Formula, Space group, Case, Method, Remark, Result
CuHgSeBr, "Pmma, #51", "Al(Hg) (site 2 of 2), sublattice concentration 1/8", r²SCAN+D3(BJ), -, substitution energy -0.40 eV
Co5Ga3Sn2, P21/m, "neutral Sn vacancy (8-fold site), 40-atom cell, from the pure elements", MACE-MPA-0 (machine-learned potential), -, E_form 2.61 eV
NbV5W4, P4/mmm, "(110) surface, 8.6 Å film", HSE06, doubtful: it includes the strain energy of another functional's geometry, specific surface energy 3.02 J/m2
Pd₄Au₃ (110), "Immm, #71", slab thickness = 11.4 Å, r2SCAN, -, vacuum work function 5.36 eV
Ta3Nb2W5, P2/m, "(110) surface, 7.1 Å film", PBEsol, -, vacuum work function 4.07 eV
Ir3Si, I4/mcm, "Cd substituting for Ir (12-fold site), 16.7% Cd", LDA, -, electronic density of states near the Fermi level (within about 0.4 eV) 0.489 states/eV per atom
RaCd₂As₂ (11-20), "P-3m1, #164", slab thickness = 6.8 Å, PBEsol, -, E_vac − E_VBM 3.71 eV
VSn₃S₃Se₅, "Pm, #6", -, rVV10, -, electronic density of states near the Fermi level (within about 0.4 eV) 0.356 states/eV per atom; spin polarization near the Fermi level 37.74 %; maximum local spin moment 0.807 μB
Sr₃Mg₂Au₃Sn (010), "Amm2, #38", slab thickness = 20.2 Å, r2SCAN, -, vacuum work function 2.81 eV
Mg₂Pb₃S₄Se (11-20), "R-3m, #166", slab thickness = 4.0 Å, r2SCAN, -, electron affinity χ 2.73 eV
CoPt₂Ni (110), "Pmm2, #25", slab thickness = 4.3 Å, PBEsol, -, vacuum work function 5.47 eV
Ga₇AlN₆P₂, "Pm, #6", "V(P)⁰ (next to 4 Ga), pure-element reservoirs, 32-atom supercell", PBEsol+D3, doubtful: it includes the strain energy of another functional's geometry, E_form 1.00 eV